Simulation summary

- RhCuAuIn (No. 47): r²SCAN elastic constant (C44) 79.1 GPa, elastic constant (C55) 68.1 GPa, elastic constant (C66) 92.4 GPa